Simulation summary

According to rev-vdW-DF2, CH₂OH* on CO-precovered Ir(111), 7.8 CO nm⁻² (1.03 nm² cell) (remark: this method missed its lab check on clean surfaces; the layer rearranges into a higher form than its reference, and a lower one may exist) has a formation energy E_f with respect to gaseous CH₄, H₂O and H₂ of 1.16 eV and a change in adsorption energy relative to the clean surface (positive = weaker binding) of 0.42 eV.

According to r²SCAN, Si occupying one C site near the interface between (11̄00)-oriented 4H-SiC and its SiO₂ overlayer (2.1 Å into the 4H-SiC from interface 2, at a site bonded to 4 Si, Fermi level at the VBM of 4H-SiC, against Si and graphite) (remark: one site in one model; includes a wider rearrangement of the stack; its rebonding leaves an atom further out short of a bond; not converged with the cell's size; not checked against measurements) has a formation energy of the defect with charge q = +4 of 4.24 eV.

According to optB88-vdW//rev-vdW-DF2, cyclo-C(CHCH₃)CH(O)CHCHCH adsorbed on Rh(100) (remark: the same calculation in rev-vdW-DF2 missed its lab check) has a formation energy E_f with respect to gaseous CH₄, H₂O and H₂ of 5.56 eV.

According to HSE, the N dopant at the O site of amorphous Ga-Zn-O with cation ratio Ga:Zn = 1:2 (at an O site originally bonded to Ga at 1.85 Å, Zn at 2.01 Å, Zn at 2.01 Å, Zn at 2.10 Å, Fermi level at the conduction band minimum, against ½N2 and ½O2) (remark: a learned potential made the glass; not checked against measurements, and a related check on crystals missed; a single hole may be bound too weakly; one site in one model; may include the glass's own relaxation) has a formation energy at charge 0 of 4.89 eV.

According to r2SCAN+rVV10//rev-vdW-DF2, HCO* on CO-precovered Mo(110), 12.5 CO nm⁻² (1.12 nm² cell) (remark: the same calculation in rev-vdW-DF2 missed its lab check on clean surfaces) has a formation energy E_f with respect to gaseous CH₄, H₂O and H₂ of 1.33 eV and a change in adsorption energy relative to the clean surface (positive = weaker binding) of 1.08 eV.

According to optB88-vdW//rev-vdW-DF2, SiH₃* on Si-terminated PtSi(011) (b < a < c) at a preadsorbed F coverage of 5.1 nm⁻² (1.58 nm² cell) (remark: the same calculation in rev-vdW-DF2 missed its lab check on clean surfaces) has a formation energy ΔE_f with respect to gaseous SiH₄ and H₂ of -0.40 eV and a change in adsorption energy relative to the clean surface (positive = weaker binding) of 0.51 eV.

According to HSE, oxygen interstitial defect in a-In-Zn-O, In/Zn = 2/1 (at a site where it rests at charge 0 as a peroxide ion, with O bonded to In at 2.26 Å, In at 2.31 Å, In at 2.34 Å, and O bonded to In at 2.22 Å, In at 2.33 Å, Zn at 2.47 Å, Fermi level at the conduction band minimum, against ½O2) (remark: a learned potential made the glass; not checked against measurements, and a related check on crystals missed; one site in one model; includes a lasting rearrangement of the glass) has a formation energy at charge -2 of -0.77 eV.

At the optB88-vdW//rev-vdW-DF2 level, SiH₃SiH₂SiH₂(ads) on (Ni,Si)-terminated NiSi(111) with CH₂CHCH₂(ads) already present at 1.7 nm⁻² (1.16 nm² cell) (remark: the same calculation in rev-vdW-DF2 missed its lab check on clean surfaces) shows a formation energy ΔE_f with respect to gaseous SiH₄ and H₂ of -1.16 eV and a change in adsorption energy relative to the clean surface (positive = weaker binding) of -0.16 eV.

According to r²SCAN, O_i near the interfaces of the Hf₀.₅Zr₀.₅O₂/SiO₂/Si(001) stack (0.7 Å into the amorphous SiO2 from interface 2, the first interface of SiO2 with Hf0.5Zr0.5O2, bonded to 1 Hf + 2 Zr at charge 0, bonded to 1 Hf + 2 Si at charge -2, Fermi level at the VBM of Si, against O2 molecules) (remark: one site in one model; the defect moves or rebonds away from this site; not checked against measurements) has a formation energy of the defect with charge q = 0 of 1.09 eV.

According to rev-vdW-DF2, SiH3SiH2 adsorbed on Ru/Si-terminated CsCl-type RuSi(110) precovered with 16.5 Ru per nm² (0.97 nm² cell) (remark: this method missed its lab check on clean surfaces; the program warned about an electronic state; an adsorbed state may be short-lived) has a formation energy ΔE_f with respect to gaseous SiH₄ and H₂ of -2.34 eV.

According to r²SCAN, a Si monovacancy near the interface between SiO₂ and Si(111) (7.8 Å into the Si from interface 2, at a site bonded to 4 Si, Fermi level at the VBM of Si, against Si) (remark: one site in one model; not checked against measurements) has a formation energy of the defect with charge q = +2 of 4.34 eV, a formation energy of the defect with charge q = +1 of 4.06 eV and a formation energy of the defect with charge q = -2 of 5.29 eV.